Calculated properties

## G-phase Al$_{12}$Mn, bismuth substitutional on manganese ($\mathrm{Bi_{Mn}}$), substituted fraction x = 1/4
OFR2 results
DOS near E$_{F}$ (about ±0.4 eV): 0.383 states/eV per atom